Compound  Symmetry  Case  Method  Remark  Calculated band gap Eg [eV]  experimental value
CSe  Pnma, #62  -  B3LYP  -  4.46  -
Zr4Ti4CdAg3  I4mm, #107  -  r²SCAN+SOC  -  0.00  -
Y3FeGa5  P-62m, #189  -  hybrid DFT (HSE06)  -  0.00  -
Ca6HfS8  Fm-3m, #225  -1.5% uniaxial strain along [111]  WC  -  2.06  -
Sc2Cu2GeSiSb2  P-4m2, #115  -  hybrid DFT (HSE06)  -  0.00  -
C2H4O2SSe  Pc, #7  -3% uniaxial strain along [010]  LMBJ  -  4.73  -
WC-type NbN  -  +0.75% shear strain between [1-100] and [0001]  DFT (r2SCAN)  -  0.00  unstrained NbN (phase not stated): band gap = 0 eV (a metal, no gap)
AgCo4Ni3  P3m1, #156  -0.75% biaxial strain in the (0001) plane  hybrid DFT (HSE06)  -  0.00  -
C16H2Br2F10N4  P-1, #2  at 2 GPa  GW (G₀W₀@HSE06)  -  4.45  -
Bi4Ge3O12  I4/mmm  -  GW (G₀W₀@PBEsol)  -  2.31  Bi4Ge3O12 (eulytite, I-43d): band gap = 4.1 eV (298 K, approximate)
NbW7  P4/mmm, #123  at 16 GPa  rev-vdW-DF2  -  0.00  -
Rh3NiGa2  P-3m1, #164  -3% uniaxial strain along [1-100]  PBEsol+DMFT  -  0.00  -
SnTa2Te5Se  Cm, #8  -  DFT (r2SCAN)  -  0.00  -
Nb2C  P-3m1, #164  +2% biaxial strain in the (11-20) plane  HSEsol  -  0.00  unstrained NbC0.5 (alloy, orthorhombic): band gap = 0 eV (a metal, no gap)
FeRh2S4  P-1, #2  -1% uniaxial strain along [001]  hybrid DFT (HSE06)  -  0.00  -
ZnBi2  P-3m1  -  DFT (PBEsol)  -  0.00  -
SrTi3O7  P21/m  -2% uniaxial strain along [100]  DFT (r2SCAN)  -  2.84  -
Mg2Hg2SSe3  R3m, #160  -  DFT (r2SCAN)  -  0.43  -
VFeIrNi  Pmmm, #47  +1% biaxial strain in the (001) plane, other dimensions held  HLE17  doubtful  0.00  -
LaYO3  P-6m2, #187  +1.6% biaxial strain in the (0001) plane, other dimensions held  DFT (r2SCAN)  -  2.26  -
LiTaSe2  P6_3/mmc, #194  on the lattice of LiTaS2  DFT (r2SCAN)  -  0.82  -
H-type La2Si2O7  -  +1.5% uniaxial strain along [010]  DFT (PBEsol)  -  4.79  -
Ru2NiGa2  I4mm, #107  -  DFT (r2SCAN)  -  0.00  -
CdAl4SbAs3Se  Pm, #6  +2.25% biaxial strain in the (100) plane  PBE0-1/3  -  2.59  -
SrVSbO6  P-1  P-1 order with 67% unlike pairs  PBEsol+U  -  1.94  -
InSb  P4_2/mnm, #136  -  DFT (r2SCAN)  doubtful: the gap is so narrow that the bands may be crossed or inverted  0.09  InSb (sphalerite, F-43m): band gap = 0.17 eV (300 K, direct)
Tl2ZnSnSe4  I-42m  -  hybrid DFT (HSE06)  -  1.14  -
NaAg2AlF6  Fm-3m, #225  at 4.5 GPa  hybrid DFT (HSE06)  -  4.36  -
1T-HfS2  P-3m1  -1% uniaxial strain along [0001]  vdW-DF-C09  -  0.67  unstrained HfS2 (P-3m1): band gap = 1.96 eV
Zr3NO  R-3  +3.38% shear strain between [1-100] and [0001]  hybrid DFT (HSE06)  -  0.00  -
TiCo4Al3  I4/mmm  at 3 GPa  MGGAC  -  0.00  -
Zr27O49  P3m1, #156  +1.6% biaxial strain in the (11-20) plane, other dimensions held  HSE12  doubtful: the cells may differ in a second way, such as a distortion that only some of them made, so their differences needn't come from the stated change  0.00  -